Calculations on Heusler Co2ZrSn (space group Fm-3m) with r2SCAN (remark: without LO-TO splitting) yield an ω_max(Γ) of 210 cm^-1.
With r2SCAN, we obtain for Ge2HfO7Sn (space group C2, #5) (remark: has imaginary modes; without LO-TO splitting) an ω_max(Γ) of 886 cm^-1.
Calculations on F6FeSr (space group R-3m, #166) with r2SCAN+U (remark: has imaginary modes; without LO-TO splitting) yield an ω_max(Γ) of 557 cm^-1.
Calculations on H4Na2Pt (space group I4/mmm, #139) with r2SCAN (remark: without LO-TO splitting) yield an ω_max(Γ) of 2106 cm^-1.
With r2SCAN+rVV10, we obtain for AgInTe4Zn2 (space group I-42m, #121) (remark: without LO-TO splitting) an ω_max(Γ) of 181 cm^-1.
Calculations on BeS2Zn (space group P3m1, #156) with r2SCAN (remark: without LO-TO splitting) yield an ω_max(Γ) of 561 cm^-1.
Calculations on O7P2Pt (space group P2_1/c, #14) with r2SCAN (remark: without LO-TO splitting) yield an ω_max(Γ) of 1203 cm^-1.
With r2SCAN+U, we obtain for CrCu3F8 (space group C2, #5) (remark: has imaginary modes; without LO-TO splitting) an ω_max(Γ) of 562 cm^-1.